Simulation summary

1. Pd6Bi (space group R-3m): r2SCAN meta-GGA ε″ (interband, 3 eV) 10, ε″ (interband, 5 eV) 6.0